Calculated properties

* hexagonal Cu2Sn3S7 in P63: r2SCAN mass per unit volume 4.68 g/cm³, decomposition energy (negative if stable) 109 meV/atom, E_coh 3.55 eV per atom, density of states at the Fermi level 0.03 per eV per atom